Computed values

When GdSbO3 (#11) is calculated with DFT (r2SCAN), the highest magnetic moment on any atom is 6.83 μB, the μ_0M_s is 0.00 T and the FM stabilisation energy against the most favourable competing order is -4 meV per magnetic atom.
When P4Se2S8 (#141) is calculated with DFT (r2SCAN), the G is 2 GPa and the Young's modulus is 6 GPa.
We ran DFT (r2SCAN) on Ti15Mn8Co8Ga (F-43m) and found that its volume per atom is 12.8 Å3/atom.
When V4C3 (R-3m) is calculated with DFT (r2SCAN), the volume per atom is 9.7 Å3/atom.
When Cs2SnI4Cl2 (I4/mmm) is calculated with hybrid DFT (HSE06), the theoretical smallest direct gap is 1.44 eV.
When Zn4SiN4 (P31m) is calculated with DFT (r2SCAN), the volume per atom is 11.5 Å3/atom.
When MgCdGe2P4 (I-4) (light: 520, lifetime: 1, gap: G0W0, bands: semilocal) is calculated with a photovoltaic cell's simulation (drift-diffusion, with G0W0's gap and AMSET on r2SCAN's bands), the power conversion efficiency under 520 nm laser illumination is 53.0 %, the Voc (520 nm laser) is 1.70 V, the short-circuit responsivity under a 520 nm laser is 379 mA/W and the PV cell fill factor under monochromatic laser light at 520 nm is 82 %.
We ran r2SCAN+rVV10 on YRuGaSb3 (P4mm) and found that its volume per atom is 22.9 Å3/atom.